Compound & Space group & Method & Remark & Result \\
\hline
Na$_2$SiTeO$_6$ & R3 & M11-L & doubtful & hole effective mass (harmonic mean over directions) 5.955 m_0 \\
MgAg$_2$SnS$_4$ & P$\bar{4}$2m & DFT-PBEsol & - & hole effective mass (harmonic mean over directions) 0.275 m_0; VRH shear modulus G 15.66 GPa; modulus of elasticity (Hill average) 43.26 GPa; C$_{11}$ 72.47 GPa; C$_{12}$ 55.53 GPa \\
Rb$_2$TeBr$_4$I$_2$ & C2/m & DFT-r2SCAN & - & hole effective mass (harmonic mean over directions) 1.162 m_0 \\
Ag$_3$Tl$_2$BiO$_6$ & C2/m & r²SCAN+D4 & - & hole effective mass (harmonic mean over directions) 2.372 m_0 \\